Simulation summary

Compound & Symmetry & System & Theory & Remark & Fermi-surface average of v$_F$ [10⁵ m/s] \\
\hline
SnAgGe & F-43m & on the lattice of SnPtGe & DFT-HSE06 & doubtful & 10.38 \\
InGaSb2 & Pmm2 & - & DFT-PBEsol & doubtful & 10.08 \\
Hf-Au-Cu compound HfAu$_2$Cu & P4/mmm & in the TaAu$_2$Cu lattice & mBEEF & doubtful & 6.679 \\
Pd-Ag compound PdAg$_3$ & Pm$\bar{3}$m & - & WC & - & 9.270 \\
PdCuSb$_2$ (palladium copper antimonide) & P$\bar{3}$m1 & - & DFT (LDA) & doubtful & 7.141 \\
Hf-Nb-In compound Hf$_2$NbIn & P4/mmm & - & DFT (LDA) & doubtful & 3.786 \\
RhPt3 & Pm-3m & - & vdW-DF & doubtful & 2.780 \\
La2CdSi & Pmmm & - & optB88-vdW & doubtful & 2.756 \\
Ir-Cu compound IrCu$_3$ & Pm$\bar{3}$m & - & WC & - & 3.638 \\
In-Zn compound InZn$_2$ & I4/mmm & - & HSEsol & doubtful & 16.45 \\
Ga-Zn compound Ga$_2$Zn & C2/m & - & DFT-HSE06 & doubtful & 14.87 \\
Mg-V-Pd compound MgVPd$_2$ & P4/mmm & - & WC & doubtful & 3.461 \\
Ba-Ir-Cu compound Ba$_2$IrCu & R3m & external pressure of 2 GPa & DFT-PBEsol & doubtful & 2.752 \\
GaAs (gallium arsenide) & P6$_3$/mmc & - & DFT (LDA) & doubtful & 8.505 \\
Pd-Zn compound Pd$_3$Zn & Pm$\bar{3}$m & - & DFT-PBEsol & - & 3.644 \\
ZrS (zirconium sulfide) & P4/nmm & under biaxial strain of +1.6% in the (110) plane, other dimensions fixed & DFT-r2SCAN & doubtful & 4.619 \\